Simulation summary

r2SCAN+SOC gives tetragonal MnTiO4 [I-4m2] a magnetocrystalline anisotropy constant of -0.032 MJ/m³ and an E_MAE of -0.013 meV per magnetic atom. r2SCAN+SOC gives D019 MoCo3 [P63/mmc] a magnetocrystalline anisotropy constant of 0.30 MJ/m³ and an E_MAE of 0.029 meV per magnetic atom. r2SCAN+SOC predicts that Sc6MnSb2 [P-62m] has a magnetocrystalline anisotropy constant of 0.0009 MJ/m³ and an E_MAE of 0.0012 meV per magnetic atom. r2SCAN+SOC gives tetragonal V4GaSn [P4/mmm] a magnetocrystalline anisotropy constant of -0.26 MJ/m³ and an E_MAE of -0.037 meV per magnetic atom. r2SCAN+SOC gives tetragonal Mn2Pd6B [P4/mmm] a magnetocrystalline anisotropy constant of 0.0031 MJ/m³ and an E_MAE of 0.0013 meV per magnetic atom. r2SCAN+SOC predicts that Y2ZrCo2 [P4/mbm] has a magnetocrystalline anisotropy constant of 0.27 MJ/m³ and an E_MAE of 0.086 meV per magnetic atom. r2SCAN+SOC gives tetragonal FePd5P [P4/mmm] a magnetocrystalline anisotropy constant of -0.014 MJ/m³ and an E_MAE of -0.0087 meV per magnetic atom. r2SCAN+SOC gives rhombohedral Y3Mn3S8 [R-3m] a magnetocrystalline anisotropy constant of -0.014 MJ/m³ and an E_MAE of -0.0094 meV per magnetic atom. r2SCAN+SOC gives orthorhombic Ta6Fe5Co [Immm] a magnetocrystalline anisotropy constant of 0.079 MJ/m³ and an E_MAE of 0.014 meV per magnetic atom. r2SCAN+SOC gives cubic TiV3N4 [Pm-3m] a magnetocrystalline anisotropy constant of -0.042 MJ/m³ and an E_MAE of -0.0064 meV per magnetic atom. r2SCAN+SOC predicts that orthorhombic V3Rh5 [Cmmm] has a magnetocrystalline anisotropy constant of 0.029 MJ/m³ and an E_MAE of 0.0066 meV per magnetic atom. r2SCAN+SOC predicts that tetragonal FePt6Zn [P4/mmm] has a magnetocrystalline anisotropy constant of 1.56 MJ/m³, an E_MAE of 1.1 meV per magnetic atom, an anisotropy field Ba of 8.3 T, a magnetic hardness parameter κ of 2.97 and a theoretical maximum energy product of 44 kJ/m³. r2SCAN+SOC predicts that hexagonal K3GdSi2O7 [P63/mcm] has a magnetocrystalline anisotropy constant of -0.014 MJ/m³ and an E_MAE of -0.018 meV per magnetic atom. r2SCAN+SOC predicts that tetragonal VCr4Al [P4/mmm] has a magnetocrystalline anisotropy constant of 0.18 MJ/m³, an E_MAE of 0.018 meV per magnetic atom, an anisotropy field Ba of 1.1 T, a magnetic hardness parameter κ of 1.19 and a theoretical maximum energy product of 32 kJ/m³. r2SCAN+SOC predicts that Ti4VRu3 [Pmmm] has a magnetocrystalline anisotropy constant of 0.077 MJ/m³ and an E_MAE of 0.057 meV per magnetic atom. r2SCAN+SOC gives monoclinic Fe5O8 [C2/m] a magnetocrystalline anisotropy constant of 0.82 MJ/m³, an E_MAE of 0.14 meV per magnetic atom, an anisotropy field Ba of 6.2 T, a magnetic hardness parameter κ of 3.06 and a theoretical maximum energy product of 22 kJ/m³. r2SCAN+SOC gives orthorhombic Mn3Fe [Immm] a magnetocrystalline anisotropy constant of 0.19 MJ/m³ and an E_MAE of 0.015 meV per magnetic atom. r2SCAN+SOC predicts that monoclinic Ni8Ir2Ge [C2/m] has a magnetocrystalline anisotropy constant of 1.34 MJ/m³, an E_MAE of 0.11 meV per magnetic atom, an anisotropy field Ba of 7.8 T, a magnetic hardness parameter κ of 3.00 and a theoretical maximum energy product of 37 kJ/m³. r2SCAN+SOC gives tetragonal WPd6Al [P4/mmm] a magnetocrystalline anisotropy constant of -2.55 MJ/m³ and an E_MAE of -1.9 meV per magnetic atom. r2SCAN+SOC predicts that tetragonal FeRuRh6 [P4/mmm] has a magnetocrystalline anisotropy constant of 0.37 MJ/m³ and an E_MAE of 0.25 meV per magnetic atom. r2SCAN+SOC predicts that rhombohedral MnMoF6 [R-3] has a magnetocrystalline anisotropy constant of -4.52 MJ/m³ and an E_MAE of -1.6 meV per magnetic atom. r2SCAN+SOC predicts that orthorhombic Fe6NiRh5 [Immm] has a magnetocrystalline anisotropy constant of 0.028 MJ/m³ and an E_MAE of 0.0039 meV per magnetic atom. r2SCAN+SOC gives Ni2MnIn [I4/mmm] a magnetocrystalline anisotropy constant of -0.52 MJ/m³ and an E_MAE of -0.059 meV per magnetic atom. r2SCAN+SOC gives tetragonal LaCoNiGe2 [I-4m2] a magnetocrystalline anisotropy constant of -0.40 MJ/m³ and an E_MAE of -0.22 meV per magnetic atom. r2SCAN+SOC gives orthorhombic perovskite potassium manganese fluoride [Pnma] a magnetocrystalline anisotropy constant of 0.0001 MJ/m³ and an E_MAE of 0.0001 meV per magnetic atom. r2SCAN+SOC predicts that tetragonal V2MoIr [P4/mmm] has a magnetocrystalline anisotropy constant of -0.097 MJ/m³ and an E_MAE of -0.011 meV per magnetic atom. r2SCAN+SOC predicts that tetragonal CoRhPt2 [P4mm] has a magnetocrystalline anisotropy constant of 2.45 MJ/m³, an E_MAE of 0.86 meV per magnetic atom, an anisotropy field Ba of 7.6 T, a magnetic hardness parameter κ of 2.16 and a theoretical maximum energy product of 131 kJ/m³. r2SCAN+SOC predicts that triclinic C9H14GdN3O10 [P-1] has a magnetocrystalline anisotropy constant of 0.060 MJ/m³ and an E_MAE of 0.13 meV per magnetic atom. r2SCAN+SOC gives orthorhombic CrFeB2 [Amm2] a magnetocrystalline anisotropy constant of 0.095 MJ/m³, an E_MAE of 0.0097 meV per magnetic atom, an anisotropy field Ba of 0.24 T, a magnetic hardness parameter κ of 0.35 and a theoretical maximum energy product of 144 kJ/m³. r2SCAN+SOC gives rhombohedral MoCo [R-3m] a magnetocrystalline anisotropy constant of 0.33 MJ/m³, an E_MAE of 0.053 meV per magnetic atom, an anisotropy field Ba of 1.6 T, a magnetic hardness parameter κ of 1.23 and a theoretical maximum energy product of 54 kJ/m³. r2SCAN+SOC gives monoclinic VFe4Ir [C2/m] a magnetocrystalline anisotropy constant of 3.54 MJ/m³, an E_MAE of 0.33 meV per magnetic atom, an anisotropy field Ba of 6.0 T, a magnetic hardness parameter κ of 1.43 and a theoretical maximum energy product of 433 kJ/m³. r2SCAN+SOC predicts that cubic ZrMoMn4 [F-43m] has a magnetocrystalline anisotropy constant of 1.46 MJ/m³.